First-principles data

When CuGaSe<sub>2</sub> with Be impurities at 10^19.6 cm⁻³, obtained under growth conditions of T = 950 °C, anion share 1 and Cu share 1 is calculated with VASP (PBEsol), the supersaturation is -0.345 eV.